r2SCAN + T-matrix and Boltzmann transport gives Na on Si's site in 3C-SiC in F-43m (neutral, 3 unpaired electrons, 1e20 defects/cm³) (remark: this method missed its lab check; leaves out scattering by the defect's spin or reorientation; may not be converged in the phonon mesh; the change in the bonds probably reaches beyond the atoms calculated) a lattice thermal conductivity at 300 K (with only the defect's mass change) of 490 W/(m K) and a lattice thermal conductivity at 300 K (with only the defect's force-constant change) of 220 W/(m K).
r2SCAN + T-matrix and Boltzmann transport gives a substitutional Mg impurity at the Zn site (MgZn) in ZnInGaO4 in R3m (ordered model, neutral, averaged over directions) (remark: this method missed its lab check; the real, disordered material conducts heat much less well) a lattice thermal conductivity at 300 K (1e17 defects/cm³) of 24.8 W/(m K), a lattice thermal conductivity at 300 K (1e18 defects/cm³) of 24.7 W/(m K), a lattice thermal conductivity at 300 K (1e19 defects/cm³) of 24.6 W/(m K), a lattice thermal conductivity at 300 K (1e20 defects/cm³) of 23.4 W/(m K) and a lattice thermal conductivity at 300 K (1e21 defects/cm³) of 18.3 W/(m K).
HSE06 (partly with r2SCAN force constants) + T-matrix and Boltzmann transport predicts that Mn on Al's site in alpha-Al2O3 in R-3c (charge +1, 3 unpaired electrons, no free-carrier scattering, averaged over directions) (remark: the same calculation in r2SCAN missed its lab check on dopants that give free carriers; the defect's scattering is probably a little low; leaves out scattering by the defect's spin or reorientation) has a lattice thermal conductivity at 300 K (1e17 defects/cm³) of 37.3 W/(m K), a lattice thermal conductivity at 300 K (1e18 defects/cm³) of 37.3 W/(m K), a lattice thermal conductivity at 300 K (1e19 defects/cm³) of 37.0 W/(m K), a lattice thermal conductivity at 300 K (1e20 defects/cm³) of 34.5 W/(m K) and a lattice thermal conductivity at 300 K (1e21 defects/cm³) of 24.3 W/(m K).
HSE06 (partly with r2SCAN force constants) + T-matrix and Boltzmann transport predicts that a substitutional Ca impurity at the Al site (CaAl) in AlN (charge -1, no free-carrier scattering, 1e20 defects/cm³) (remark: the same calculation in r2SCAN missed its lab check on dopants that give free carriers; the defect's scattering is probably a little low) has a lattice thermal conductivity at 300 K (perpendicular to c) of 164 W/(m K) and a lattice thermal conductivity at 300 K (along c) of 155 W/(m K).